formula & case & theory & remark & log10 of the site-normalized net reaction rate in s⁻¹ at 150 °C, with competing channels neglected & log10 of the site-normalized net reaction rate in s⁻¹ at 250 °C, with competing channels neglected & log10 of the site-normalized net reaction rate in s⁻¹ at 350 °C, with competing channels neglected & log10 of the site-normalized net reaction rate in s⁻¹ at 450 °C, with competing channels neglected \\
\hline
methylated amorphous SiO2 (a model of SiOCH), with 2.8 Si-CH3 and 1.4 OH per nm² & reaction O-H* + Si3H8 → O-SiH2(SiH3)* + SiH4, 1.45 nm² cell, gas at 10 Pa & transition-state theory on rev-vdW-DF2//r2SCAN+rVV10 & this method missed its lab check on sticking probabilities; one patch of a glass that a learned potential made; the slab may have a lower form; with estimated vibrations & -15.4 & -12.5 & -10.6 & -9.2 \\